Relaxed structures from a DFT study of these cases:
- an O vacancy with added N near the interface of amorphous HfO2 on amorphous SiO2 (model 2)
- an O vacancy near the interface of amorphous HfO2 on amorphous SiO2 (model 2)

They can include metastable forms and reference structures, such as a clean host or a free molecule. Learned potentials proposed many of the starting structures, and made any amorphous part.

A periodic cell (Hf40NO149Si35, charge +1), relaxed in HSE06:
225
Lattice="11 0 0 0 11 0 0 0 24.807" pbc="T T T"
O 3.125 1.668 0.009
Hf 7.719 1.766 0.285
O 4.956 9.39 0.444
O 2.428 9.885 0.443
O 7.24 8.051 0.479
Hf 1.411 0.72 0.658
O 0.764 7.647 0.678
O 8.729 3.319 1.028
Hf 6.66 4.507 1.081
O 5.342 6.158 1.177
Hf 8.65 9.266 1.24
O 4.563 3.827 1.441
Hf 10.547 4.181 1.463
Hf 4.529 1.849 1.609
O 0.302 2.197 1.637
Hf 3.386 5.529 1.633
O 8.227 0.195 1.688
Hf 5.405 8.038 1.827
O 6.537 2.231 1.988
O 3.381 7.742 1.962
Hf 1.553 8.678 2.131
O 1.567 4.479 2.159
O 0.663 10.645 2.22
O 9.899 8.506 2.482
O 2.754 1.234 2.584
O 7.403 5.215 2.688
O 5.113 0.308 2.9
O 6.808 9.214 2.856
O 10.267 5.467 2.99
Hf 7.072 0.348 3.332
Hf 0.681 1.364 3.521
O 1.152 7.244 3.588
O 3.259 5.653 3.676
O 5.426 7.168 3.941
Hf 1.26 5.155 4.014
Hf 10.11 7.286 4.005
O 2.289 9.63 4.153
Hf 3.621 0.177 4.296
O 0.006 3.164 4.362
Hf 7.189 5.503 4.565
O 7.557 1.755 4.686
O 10.207 0.734 4.769
O 8.239 7.278 4.782
O 7.886 10.126 4.912
O 1.994 1.306 5.044
O 5.505 4.406 5.011
Hf 6.475 8.584 5.013
O 4.463 1.87 5.081
O 10.712 8.859 5.27
O 4.964 9.97 5.259
O 8.102 4.036 5.44
Hf 4.258 5.983 5.406
O 10.97 5.961 5.493
Hf 9.442 2.557 5.63
O 2.429 4.505 5.64
Hf 1.657 8.925 5.926
Hf 6.184 2.652 5.954
Hf 9.469 10.339 6.11
Hf 2.918 2.71 6.221
O 6.293 6.626 6.17
O 3.04 7.453 6.215
O 2.8 10.357 6.865
O 6.046 0.886 7.05
O 6.338 8.891 7.05
O 8.919 1.056 7.095
O 10.036 3.758 7.221
O 4.551 3.132 7.264
Hf 0.071 5.538 7.385
O 8.906 8.901 7.531
O 0.315 10.078 7.473
Hf 4.864 10.225 7.512
O 4.404 5.678 7.668
O 1.845 2.141 7.79
O 7.165 3.228 7.767
Hf 7.467 7.329 7.782
O 0.985 7.496 7.757
O 9.391 6.434 8.071
O 1.832 4.995 8.238
Hf 2.982 6.84 8.327
Hf 1.721 0.164 8.628
Hf 7.292 1.201 8.7
Hf 10.479 8.541 8.717
Hf 5.333 4.124 8.83
O 3.945 8.604 8.783
Hf 8.742 4.187 8.879
O 7.072 5.497 8.917
O 3.633 0.491 9.04
O 6.08 10.557 9.113
Hf 1.499 3.378 9.469
O 10.704 4.595 9.533
O 7.155 8.027 9.561
O 5.883 2.326 9.71
O 8.868 2.37 9.682
O 0.524 1.525 9.768
O 3.507 3.445 9.972
O 1.702 9.565 10.04
O 10.251 9.989 10.146
O 8.037 0.088 10.343
O 2.861 6.757 10.389
O 10.702 7.449 10.445
O 5.139 5.313 10.505
Hf 9.84 0.877 10.793
Hf 4.42 1.329 10.771
Hf 3.492 8.707 10.826
Hf 6.567 9.591 10.803
O 8.486 4.97 10.924
Hf 6.738 6.459 11.004
O 4.628 10.319 11.22
O 1.5 4.451 11.271
O 5.308 7.931 11.285
Hf 10.852 5.593 11.413
Hf 3.455 5.017 11.614
Hf 0.307 9.046 11.731
O 2.687 1.587 11.756
O 7.882 8.036 11.886
N 9.281 4.416 11.996
O 5.92 1.281 12.136
O 0.37 0.347 12.197
O 8.613 1.62 12.552
O 2.202 9.087 12.637
O 0.464 7.148 12.77
O 7.337 10.233 12.8
Si 1.625 1.161 12.883
O 4.577 3.963 12.886
O 6.446 5.837 12.852
Si 7.146 0.875 13.019
O 9.821 9.388 12.991
Si 8.675 3.245 13.076
O 2.835 6.101 13.214
Si 8.316 8.909 13.156
O 7.133 3.405 13.379
Si 5.929 4.503 13.567
O 1.068 2.451 13.678
O 0.478 4.967 13.683
Si 1.402 6.329 13.856
O 2.348 0.258 14.017
Si 2.339 9.667 14.184
O 9.679 3.237 14.33
Si 0.255 3.564 14.481
O 6.99 1.019 14.6
O 7.959 8.258 14.562
O 3.69 9.039 14.76
O 5.858 4.665 15.172
O 1.085 9.312 15.163
O 1.378 6.821 15.393
O 8.223 5.831 15.641
Si 6.117 0.506 15.846
O 5.925 9.921 15.776
O 4.635 1.17 15.939
Si 8.479 7.431 15.852
O 0.716 3.837 15.984
O 10.031 7.777 16.002
Si 0.601 8.073 16.112
Si 4.627 9.004 16.064
Si 7.047 4.865 16.247
O 5.154 7.519 16.352
O 7.631 3.455 16.768
O 2.623 2.456 16.98
O 6.924 0.95 17.166
O 7.632 7.864 17.164
Si 4.078 1.874 17.302
O 3.808 9.519 17.346
Si 1.352 3.35 17.386
O 6.42 5.58 17.549
Si 6.204 7.164 17.541
O 0.905 8.303 17.681
Si 6.815 2.46 17.75
O 5.244 2.904 17.76
O 0.136 2.613 18.177
O 1.915 4.5 18.394
O 3.924 0.837 18.527
Si 3.59 10.288 18.751
O 5.608 7.624 18.925
Si 0.817 9.101 19.109
O 7.425 2.419 19.216
O 2.07 10.094 19.19
O 10.529 10.077 19.225
O 9.582 4.362 19.52
Si 10.568 3.061 19.635
O 4.528 9.737 19.935
Si 2.051 4.417 20.023
O 8.151 10.955 20.101
Si 5.211 8.334 20.297
Si 8.14 1.541 20.353
O 9.723 1.914 20.364
O 0.805 8.133 20.404
Si 9.453 10.043 20.432
O 0.874 3.414 20.529
O 3.489 3.862 20.501
O 7.827 6.258 20.506
O 9.015 8.509 20.49
O 1.83 5.849 20.679
Si 9.044 5.221 20.791
O 4.267 7.35 21.146
O 6.54 8.574 21.157
O 10.28 6.103 21.276
Si 0.714 6.81 21.329
Si 7.887 7.701 21.261
O 5.925 4.121 21.605
O 7.366 1.924 21.713
Si 4.344 3.956 21.867
O 10.043 10.433 21.882
O 8.53 4.235 21.966
Si 7.186 3.418 22.33
O 4.181 2.487 22.601
O 3.895 5.294 22.687
Si 4.301 6.886 22.698
O 8.226 7.535 22.838
O 0.976 7.033 22.9
O 3.883 10.748 23.203
O 5.778 6.941 23.326
Si 9.99 10.841 23.436
O 3.486 8.077 23.478
Si 4.227 1.27 23.646
O 0.399 0.509 23.846
O 8.827 0.91 23.762
O 6.903 3.261 23.921
Si 7.233 7.014 23.999
Si 3.693 9.481 24.268
Si 0.998 6.449 24.423
O 9.665 9.604 24.444
O 7.671 5.63 24.624
O 5.526 1.223 24.655
O 10.911 5.262 24.701
O 2.45 5.826 24.766

A periodic cell (Hf40NO149Si35, net moment 1 μB), relaxed in HSE06:
225
Lattice="11 0 0 0 11 0 0 0 24.807" pbc="T T T"
O 3.135 1.664 0.001
Hf 7.738 1.774 0.302
O 4.973 9.381 0.436
O 2.446 9.893 0.442
O 7.248 8.03 0.486
Hf 1.417 0.727 0.663
O 0.757 7.683 0.684
O 8.74 3.329 1.032
Hf 6.65 4.498 1.104
O 5.337 6.157 1.166
Hf 8.62 9.275 1.275
O 4.543 3.837 1.428
Hf 10.551 4.2 1.469
Hf 4.531 1.86 1.608
O 0.31 2.208 1.623
Hf 3.377 5.542 1.623
O 8.229 0.226 1.707
Hf 5.413 8.03 1.831
O 3.388 7.75 1.945
O 6.533 2.294 1.97
O 1.567 4.493 2.142
Hf 1.57 8.699 2.14
O 0.672 10.657 2.22
O 9.891 8.526 2.487
O 2.763 1.244 2.578
O 7.391 5.242 2.694
O 6.836 9.227 2.83
O 5.13 0.338 2.901
O 10.264 5.49 2.98
Hf 7.082 0.365 3.361
Hf 0.685 1.385 3.523
O 1.161 7.25 3.552
O 3.267 5.663 3.661
O 5.424 7.21 3.912
Hf 1.266 5.17 4.005
Hf 10.131 7.314 4.017
O 2.312 9.647 4.145
Hf 3.635 0.203 4.31
O 0.015 3.189 4.333
Hf 7.203 5.523 4.578
O 7.556 1.778 4.687
O 10.228 0.757 4.779
O 8.257 7.298 4.79
O 7.924 10.139 4.893
O 2.002 1.341 5.031
O 5.516 4.442 5.014
Hf 6.495 8.604 4.996
O 4.474 1.903 5.072
O 5.014 10.008 5.232
O 10.747 8.894 5.253
O 8.115 4.053 5.439
Hf 4.263 6.02 5.403
O 10.987 5.984 5.467
Hf 9.465 2.581 5.649
O 2.427 4.539 5.631
Hf 1.682 8.982 5.947
Hf 6.196 2.685 5.969
O 6.28 6.685 6.136
Hf 9.492 10.355 6.127
Hf 2.927 2.746 6.213
O 3.058 7.502 6.192
O 2.866 10.433 6.817
O 6.413 8.954 7.019
O 6.065 0.93 7.057
O 8.925 1.071 7.089
O 10.083 3.759 7.194
O 4.552 3.155 7.258
Hf 0.087 5.55 7.366
O 0.373 10.167 7.435
Hf 4.915 10.264 7.505
O 4.389 5.704 7.621
O 9.017 8.9 7.559
O 0.997 7.538 7.726
O 1.864 2.188 7.779
O 7.155 3.282 7.772
Hf 7.506 7.365 7.755
O 9.323 6.319 7.957
O 1.856 5.034 8.23
Hf 2.981 6.863 8.314
Hf 1.758 0.238 8.617
Hf 7.319 1.266 8.732
O 3.962 8.646 8.74
Hf 5.327 4.163 8.822
O 6.988 5.562 8.819
Hf 10.597 8.677 8.79
Hf 8.722 4.336 8.885
O 3.659 0.531 9.061
O 6.129 10.585 9.102
Hf 1.496 3.426 9.492
O 10.73 4.647 9.456
O 7.198 8.077 9.523
O 8.857 2.455 9.639
O 5.884 2.368 9.728
O 0.573 1.546 9.761
O 3.508 3.484 9.978
O 1.664 9.545 9.951
O 10.244 10.064 10.219
O 8.047 0.195 10.411
O 2.932 6.785 10.371
O 10.731 7.468 10.408
O 5.171 5.345 10.494
Hf 4.431 1.381 10.805
O 8.659 5.367 10.764
Hf 3.508 8.746 10.775
Hf 6.591 9.614 10.791
Hf 9.858 1.069 10.859
Hf 6.82 6.478 10.929
O 1.488 4.537 11.232
O 5.33 7.986 11.228
O 4.63 10.362 11.206
Hf 10.635 5.471 11.361
Hf 3.464 5.043 11.601
O 2.703 1.649 11.797
O 7.916 8.077 11.833
Hf 0.236 9.037 11.758
N 10.006 3.324 11.861
O 0.393 0.378 12.24
O 5.926 1.288 12.177
O 2.159 9.044 12.609
O 0.337 7.067 12.735
O 8.607 1.33 12.76
O 4.724 3.97 12.776
O 6.524 5.902 12.805
Si 1.65 1.177 12.918
O 7.207 10.131 12.893
Si 7.078 0.761 13.089
Si 8.892 2.936 13.112
O 7.424 3.529 13.096
O 9.785 9.376 13.068
O 2.746 6.016 13.235
Si 8.283 8.865 13.171
Si 6.115 4.484 13.41
O 0.338 4.913 13.728
O 1.154 2.434 13.813
Si 1.288 6.268 13.814
O 2.406 0.22 13.991
Si 2.331 9.633 14.147
O 9.694 3.071 14.511
O 7.916 8.135 14.54
O 6.867 1.05 14.644
Si 0.255 3.516 14.564
O 3.672 8.986 14.731
O 6.059 4.5 15.03
O 1.081 9.31 15.146
O 1.282 6.804 15.349
O 8.325 5.766 15.687
O 5.896 9.88 15.785
Si 6.057 0.467 15.894
Si 8.47 7.384 15.857
O 4.574 1.112 16.014
O 9.986 7.849 16.034
Si 4.59 8.963 16.044
O 0.737 3.867 16.05
Si 0.572 8.074 16.084
Si 7.127 4.773 16.198
O 5.091 7.471 16.336
O 7.674 3.385 16.812
O 2.628 2.461 17.067
O 7.574 7.791 17.148
O 6.891 0.892 17.206
O 3.772 9.5 17.323
Si 4.067 1.845 17.373
Si 1.354 3.357 17.444
O 6.372 5.491 17.433
Si 6.151 7.071 17.496
O 0.905 8.289 17.656
Si 6.822 2.41 17.778
O 5.254 2.863 17.8
O 0.151 2.583 18.221
O 1.892 4.509 18.46
O 3.914 0.796 18.589
Si 3.579 10.238 18.747
O 5.563 7.471 18.908
Si 0.807 9.063 19.094
O 7.438 2.374 19.241
O 2.065 10.048 19.205
O 10.525 10.045 19.234
O 9.596 4.321 19.545
Si 10.578 3.021 19.676
O 4.535 9.643 19.89
Si 2.046 4.397 20.082
O 8.153 10.917 20.128
Si 5.202 8.236 20.263
Si 8.144 1.502 20.384
O 9.727 1.876 20.402
O 0.793 8.077 20.373
O 3.494 3.846 20.528
O 7.84 6.212 20.506
O 9.025 8.471 20.499
Si 9.459 10.006 20.451
O 0.878 3.377 20.58
Si 9.053 5.18 20.811
O 1.833 5.814 20.768
O 6.537 8.506 21.102
O 4.257 7.291 21.153
O 10.28 6.067 21.304
Si 7.891 7.657 21.256
Si 0.702 6.797 21.355
O 5.939 4.106 21.604
O 7.355 1.893 21.732
Si 4.362 3.937 21.888
O 10.045 10.4 21.9
O 8.54 4.193 21.982
Si 7.186 3.391 22.344
O 4.209 2.463 22.604
O 3.918 5.265 22.724
Si 4.302 6.866 22.717
O 8.22 7.513 22.834
O 0.942 7.082 22.915
O 3.899 10.735 23.198
O 5.781 6.945 23.326
O 3.489 8.072 23.473
Si 9.986 10.832 23.452
Si 4.245 1.25 23.655
O 8.847 0.933 23.759
O 0.406 0.48 23.852
O 6.894 3.245 23.929
Si 7.235 6.996 24.008
Si 3.705 9.473 24.271
Si 0.981 6.484 24.436
O 9.623 9.612 24.461
O 7.66 5.605 24.618
O 5.536 1.202 24.669
O 10.895 5.294 24.706
O 2.434 5.855 24.755

A periodic cell (Hf40NO149Si35, charge -1), relaxed in HSE06:
225
Lattice="11 0 0 0 11 0 0 0 24.807" pbc="T T T"
Hf 7.744 1.784 0.317
O 4.985 9.372 0.429
O 2.458 9.9 0.439
O 7.252 8.016 0.49
Hf 1.418 0.731 0.657
O 0.752 7.715 0.673
O 8.755 3.332 1.027
Hf 6.627 4.497 1.109
O 5.326 6.161 1.157
Hf 8.603 9.28 1.29
O 4.508 3.852 1.402
Hf 10.554 4.213 1.47
Hf 4.529 1.875 1.595
O 0.318 2.215 1.607
Hf 3.36 5.556 1.617
O 8.205 0.237 1.726
Hf 5.415 8.023 1.838
O 6.514 2.373 1.929
O 3.391 7.759 1.935
O 1.565 4.505 2.131
Hf 1.577 8.712 2.143
O 0.676 10.663 2.211
O 9.891 8.536 2.484
O 2.769 1.247 2.564
O 7.377 5.257 2.687
O 6.852 9.211 2.822
O 5.145 0.361 2.878
O 10.257 5.492 2.983
Hf 7.082 0.328 3.407
Hf 0.697 1.395 3.517
O 1.167 7.241 3.512
O 3.273 5.663 3.652
O 5.421 7.221 3.908
Hf 1.273 5.169 4.006
Hf 10.149 7.326 4.018
O 2.333 9.647 4.131
Hf 3.652 0.206 4.305
O 0.045 3.202 4.315
Hf 7.221 5.518 4.579
O 7.551 1.774 4.673
O 10.243 0.765 4.762
O 8.271 7.296 4.764
O 7.958 10.116 4.891
O 2.016 1.346 5.016
O 5.531 4.45 5.008
Hf 6.516 8.589 4.999
O 4.488 1.913 5.055
O 10.778 8.905 5.233
O 5.079 10.041 5.182
O 8.134 4.042 5.421
Hf 4.271 6.026 5.404
O 0.014 6.004 5.463
O 2.448 4.552 5.625
Hf 9.492 2.583 5.652
Hf 6.209 2.69 5.969
Hf 1.704 9.009 5.96
O 6.304 6.691 6.127
Hf 9.527 10.355 6.139
Hf 2.942 2.754 6.197
O 3.082 7.526 6.172
O 2.921 10.465 6.775
O 6.426 8.96 7.011
O 6.081 0.941 7.053
O 8.935 1.079 7.053
O 4.559 3.161 7.247
O 10.136 3.766 7.161
Hf 0.09 5.575 7.371
O 0.412 10.232 7.388
Hf 4.941 10.282 7.509
O 4.385 5.714 7.6
O 9.064 8.906 7.568
O 1.015 7.576 7.701
O 1.872 2.217 7.757
O 7.147 3.311 7.758
Hf 7.527 7.384 7.772
O 9.296 6.274 7.911
O 1.856 5.067 8.229
Hf 2.983 6.883 8.306
Hf 1.774 0.283 8.616
Hf 7.336 1.285 8.746
O 3.977 8.664 8.722
Hf 5.33 4.178 8.815
O 6.97 5.591 8.802
Hf 10.66 8.762 8.842
Hf 8.719 4.359 8.882
O 3.677 0.564 9.056
O 6.154 10.588 9.099
O 8.893 2.446 9.52
Hf 1.513 3.445 9.482
O 10.728 4.623 9.473
O 7.212 8.104 9.53
O 5.902 2.389 9.731
O 0.618 1.576 9.778
O 1.672 9.568 9.88
O 3.532 3.49 9.965
O 10.252 10.131 10.25
O 2.947 6.802 10.355
O 10.728 7.556 10.392
O 8.039 0.264 10.457
O 5.173 5.364 10.484
O 8.631 5.381 10.727
Hf 4.437 1.415 10.823
Hf 3.502 8.765 10.758
Hf 6.597 9.643 10.806
Hf 9.864 1.204 10.912
Hf 6.827 6.491 10.921
O 1.527 4.518 11.227
O 5.323 8.012 11.223
O 4.622 10.387 11.196
Hf 10.577 5.207 11.466
Hf 3.474 5.058 11.603
O 2.723 1.678 11.836
O 7.895 8.098 11.844
Hf 0.176 9.027 11.781
N 10.025 3.24 11.9
O 5.932 1.299 12.186
O 0.419 0.37 12.26
O 2.135 9.002 12.587
O 0.271 7.005 12.735
O 8.623 1.294 12.835
O 4.75 3.97 12.755
O 6.556 5.884 12.792
Si 1.666 1.169 12.944
O 7.181 10.136 12.921
Si 7.083 0.776 13.109
Si 8.954 2.917 13.122
O 9.759 9.358 13.124
O 7.457 3.501 13.151
O 2.736 6.03 13.226
Si 8.251 8.867 13.194
Si 6.151 4.463 13.398
O 0.373 4.859 13.736
Si 1.263 6.252 13.794
O 1.198 2.366 13.935
O 2.461 0.175 13.966
Si 2.326 9.596 14.119
O 9.681 3.059 14.584
Si 0.247 3.47 14.583
O 7.868 8.119 14.553
O 6.82 1.05 14.661
O 3.649 8.926 14.729
O 6.044 4.515 15.023
O 1.069 9.301 15.125
O 1.256 6.792 15.336
O 8.32 5.755 15.7
O 5.861 9.863 15.79
Si 6.021 0.451 15.9
Si 8.451 7.374 15.858
O 4.539 1.096 16.035
O 9.962 7.857 16.027
Si 4.564 8.933 16.041
O 0.728 3.873 16.071
Si 0.552 8.067 16.058
Si 7.117 4.758 16.188
O 5.077 7.448 16.348
O 7.647 3.363 16.804
O 2.612 2.454 17.109
O 6.856 0.868 17.219
O 7.562 7.776 17.159
O 3.747 9.473 17.323
Si 4.048 1.829 17.395
O 6.367 5.469 17.435
Si 1.336 3.358 17.455
Si 6.142 7.048 17.5
O 0.883 8.288 17.637
Si 6.804 2.392 17.776
O 5.237 2.846 17.822
O 0.142 2.572 18.238
O 1.868 4.511 18.479
O 3.903 0.77 18.606
Si 3.56 10.213 18.745
O 5.552 7.44 18.916
Si 0.786 9.051 19.076
O 7.437 2.364 19.234
O 2.044 10.033 19.202
O 10.508 10.036 19.233
O 9.588 4.314 19.551
Si 10.568 3.012 19.688
O 4.51 9.61 19.89
Si 2.031 4.391 20.097
O 8.141 10.908 20.13
Si 5.188 8.21 20.264
Si 8.133 1.494 20.383
O 9.716 1.868 20.414
O 0.774 8.057 20.351
O 3.483 3.842 20.537
O 7.829 6.202 20.511
O 9.012 8.463 20.501
Si 9.447 9.998 20.454
O 0.864 3.371 20.599
Si 9.043 5.171 20.815
O 1.823 5.805 20.794
O 6.523 8.494 21.1
O 4.249 7.264 21.159
O 10.268 6.058 21.31
Si 7.879 7.649 21.26
Si 0.687 6.796 21.356
O 5.936 4.102 21.599
O 7.337 1.884 21.726
Si 4.36 3.928 21.89
O 10.03 10.393 21.903
O 8.533 4.179 21.983
Si 7.178 3.381 22.346
O 4.216 2.449 22.592
O 3.92 5.249 22.739
Si 4.298 6.853 22.727
O 8.213 7.508 22.836
O 0.92 7.106 22.91
O 3.906 10.725 23.189
O 5.78 6.942 23.325
O 3.489 8.069 23.47
Si 9.972 10.836 23.455
Si 4.25 1.24 23.651
O 0.401 0.468 23.848
O 8.847 0.951 23.755
O 6.887 3.237 23.926
Si 7.233 6.986 24.013
Si 3.713 9.469 24.271
Si 0.967 6.509 24.434
O 9.591 9.624 24.465
O 7.653 5.589 24.608
O 5.535 1.192 24.666
O 10.881 5.321 24.709
O 2.419 5.876 24.742
O 3.133 1.665 24.79

A periodic cell (Hf40O150Si35), relaxed in r2SCAN:
225
Lattice="11 0 0 0 11 0 0 0 24.807" pbc="T T T"
O 3.131 1.644 0.013
Hf 7.737 1.755 0.321
O 7.252 8.014 0.503
O 4.969 9.379 0.466
O 2.433 9.864 0.461
Hf 1.403 0.698 0.652
O 0.748 7.637 0.708
O 8.728 3.316 1.062
Hf 6.654 4.488 1.117
O 5.334 6.136 1.166
Hf 8.621 9.255 1.32
O 4.547 3.809 1.464
Hf 10.551 4.178 1.503
Hf 4.527 1.831 1.625
O 0.312 2.195 1.598
O 8.246 0.215 1.725
Hf 3.374 5.521 1.661
Hf 5.409 8.008 1.851
O 6.533 2.247 2.009
O 3.373 7.726 1.967
O 1.561 4.491 2.176
Hf 1.542 8.678 2.164
O 0.644 10.642 2.206
O 9.908 8.501 2.524
O 2.751 1.225 2.593
O 7.391 5.238 2.71
O 6.833 9.22 2.849
O 5.108 0.319 2.95
O 10.249 5.49 3
Hf 7.07 0.385 3.365
Hf 0.676 1.386 3.511
O 1.169 7.251 3.642
O 3.268 5.627 3.7
O 5.433 7.194 3.892
Hf 1.271 5.139 4.063
Hf 10.114 7.262 4.051
O 2.253 9.64 4.128
Hf 3.567 0.189 4.319
O 0.008 3.203 4.265
Hf 7.201 5.519 4.597
O 10.207 0.757 4.734
O 7.496 1.776 4.727
O 8.251 7.301 4.856
O 7.86 10.149 4.929
O 1.985 1.384 5.045
O 5.542 4.383 5.048
Hf 6.453 8.596 5.013
O 4.486 1.798 5.193
O 10.69 8.858 5.286
O 4.903 9.928 5.26
O 8.168 4.088 5.449
Hf 4.267 5.981 5.455
O 10.992 5.965 5.528
Hf 9.5 2.615 5.644
O 2.442 4.488 5.677
Hf 1.632 8.87 5.917
Hf 6.178 2.676 6.022
O 6.241 6.712 6.116
Hf 9.473 10.356 6.104
O 3.097 7.479 6.202
Hf 2.95 2.713 6.304
O 2.764 10.378 6.746
O 8.955 1.087 7.053
O 10.252 3.688 7.128
O 6.298 8.942 7.093
O 6.061 0.699 7.205
O 4.603 3.096 7.335
Hf 4.722 10.169 7.405
Hf 0.033 5.485 7.451
O 0.34 10.089 7.471
O 4.376 5.617 7.572
O 8.877 9.052 7.574
Hf 7.49 7.378 7.741
O 1.071 7.526 7.726
O 7.219 3.197 7.79
O 1.875 2.142 7.857
O 9.499 6.659 8.036
O 1.83 4.995 8.312
Hf 3.014 6.786 8.347
Hf 1.724 0.171 8.628
Hf 7.423 1.252 8.604
O 7.066 5.593 8.556
Hf 10.502 8.503 8.675
O 3.97 8.608 8.744
O 3.69 0.419 8.923
Hf 5.427 4.1 8.951
Hf 8.545 4.251 9.348
Hf 1.466 3.377 9.534
O 10.66 4.567 9.527
O 5.827 2.075 9.572
O 7.059 8.017 9.551
O 8.916 2.242 9.661
O 0.509 1.477 9.794
O 3.538 3.402 10.029
O 1.695 9.667 10.072
O 7.741 10.926 10.103
O 10.148 9.942 10.178
O 4.913 5.606 10.255
O 2.744 6.885 10.408
O 10.875 7.461 10.406
O 6.942 4.148 10.499
Hf 9.84 0.816 10.782
Hf 4.427 1.358 10.755
O 8.793 5.808 10.752
Hf 3.514 8.72 10.795
Hf 6.771 6.295 10.94
Hf 6.629 9.396 10.934
O 4.83 10.339 10.853
O 1.496 4.497 11.258
Hf 10.666 5.544 11.41
O 5.244 7.931 11.415
Hf 3.44 5.071 11.573
O 2.646 1.481 11.713
Hf 0.313 8.984 11.71
O 9.76 3.655 11.903
O 7.838 8.003 11.942
O 0.302 0.378 12.236
O 5.81 1.254 12.249
O 8.562 1.407 12.546
O 2.212 9.062 12.624
O 4.677 3.928 12.695
O 6.437 5.847 12.826
O 0.393 7.102 12.79
Si 1.602 1.149 12.885
O 7.291 10.164 12.871
Si 8.851 3.009 13.04
O 9.821 9.339 13.004
Si 7.073 0.805 13.059
Si 8.325 8.855 13.208
O 7.347 3.455 13.275
O 2.776 6.003 13.251
Si 6.03 4.424 13.429
O 1.175 2.476 13.704
O 0.334 4.937 13.745
Si 1.328 6.258 13.857
O 2.311 0.224 14.023
Si 2.318 9.631 14.178
O 9.698 3.002 14.428
Si 0.242 3.495 14.51
O 6.97 1.019 14.641
O 7.958 8.212 14.615
O 3.686 9.026 14.748
O 5.9 4.499 15.054
O 1.073 9.258 15.168
O 1.356 6.763 15.403
O 8.222 5.754 15.622
O 5.93 9.875 15.785
Si 6.109 0.464 15.879
Si 8.471 7.349 15.883
O 4.619 1.113 15.977
O 0.717 3.796 16.016
O 10.018 7.715 16.055
Si 0.595 8.016 16.121
Si 4.618 8.966 16.052
Si 7.035 4.76 16.171
O 5.126 7.471 16.33
O 7.636 3.381 16.763
O 2.624 2.411 17.03
O 6.912 0.887 17.213
O 7.602 7.751 17.196
Si 4.079 1.827 17.342
O 3.794 9.477 17.339
Si 1.347 3.309 17.415
O 6.343 5.471 17.451
Si 6.155 7.057 17.519
O 0.909 8.264 17.692
Si 6.823 2.412 17.771
O 5.249 2.857 17.794
O 0.145 2.549 18.214
O 1.901 4.464 18.429
O 3.94 0.782 18.567
Si 3.589 10.23 18.756
O 5.549 7.471 18.921
Si 0.813 9.062 19.121
O 7.449 2.389 19.235
O 10.524 10.04 19.248
O 2.067 10.058 19.203
O 9.599 4.304 19.544
Si 10.579 2.998 19.672
O 4.529 9.641 19.918
Si 2.053 4.376 20.058
O 8.137 10.908 20.112
Si 5.192 8.228 20.285
Si 8.138 1.495 20.379
O 9.727 1.857 20.41
O 0.805 8.091 20.417
Si 9.436 9.986 20.447
O 3.502 3.834 20.523
O 7.829 6.186 20.515
O 9.008 8.446 20.473
O 0.885 3.359 20.57
O 1.831 5.804 20.728
Si 9.054 5.162 20.814
O 6.532 8.492 21.123
O 4.246 7.28 21.173
O 10.281 6.059 21.3
Si 7.887 7.636 21.261
Si 0.712 6.778 21.359
O 5.942 4.1 21.615
O 7.348 1.878 21.731
Si 4.362 3.921 21.892
O 9.998 10.36 21.912
O 8.549 4.174 21.994
Si 7.189 3.377 22.355
O 4.212 2.442 22.608
O 3.906 5.244 22.734
Si 4.301 6.843 22.737
O 8.232 7.499 22.84
O 0.961 7.03 22.927
O 3.895 10.712 23.215
O 5.791 6.921 23.333
O 3.49 8.044 23.507
Si 9.968 10.8 23.464
Si 4.245 1.232 23.667
O 0.403 0.437 23.836
O 8.845 0.922 23.773
O 6.893 3.229 23.942
Si 7.246 6.984 24.019
Si 3.701 9.453 24.296
Si 0.985 6.44 24.454
O 9.609 9.589 24.49
O 7.673 5.589 24.633
O 5.54 1.184 24.684
O 10.894 5.251 24.723
O 2.441 5.816 24.781
